Calculated properties

rev-vdW-DF2 predicts that the transition state of boron in-diffusion at the (110) surface of tungsten (1.8 B atoms/nm², between its most stable site on the surface and that up to 2.15 Å deep) has a z(B) − z(top atoms of clean surface) of 0.29 Å, a shortest d(B–W) of 2.00 Å and a B Bader charge of -0.67 e.
rev-vdW-DF2 predicts that B in place of one Ni atom in the top plane of the ferromagnetic Ni(111) surface has a z(B) − z(top atoms of clean surface) of -0.45 Å, a deviation of the boron atom from the regular lattice position of 0.54 Å, a shortest d(B–Ni) of 2.03 Å, a B Bader charge of -0.13 e, a change in the slab's total magnetization of -2.0 μB and a maximum relaxation distance of any host atom of 0.13 Å.
rev-vdW-DF2 predicts that the transition state for B diffusion into Si-terminated PtSi(011) (axes b < a < c, 1.3 B atoms/nm², between its most stable site up to 2.37 Å deep and that 2.37 to 4.73 Å deep) has a z(B) − z(top atoms of clean surface) of -3.23 Å, a shortest d(B–Si) of 1.90 Å, a shortest d(B–Pt) of 2.00 Å and a B Bader charge of -0.30 e.
rev-vdW-DF2 gives B at a subsurface interstitial site of Rh(110) (1.6 B atoms/nm², most stable site 2.15 to 4.3 Å deep) a z(B) − z(top atoms of clean surface) of -3.86 Å, a shortest d(B–Rh) of 2.02 Å and a B Bader charge of 0.36 e.